First-principles data

rev-vdW-DF2 gives adsorbed Ta(CH₂)(CH₃)₂Cl₂ on ε-TaN(101̄1) (N termination) a shortest bond from adsorbate Ta to surface N of 1.98 Å, a shortest bond from adsorbate Ta to surface Ta of 3.13 Å, a shortest bond from adsorbate C to surface Ta of 2.33 Å, a shortest bond from adsorbate Cl to surface Ta of 2.50 Å, a longest Ta-C bond length within the adsorbate of 2.19 Å and a longest Ta-Cl bond length within the adsorbate of 2.72 Å.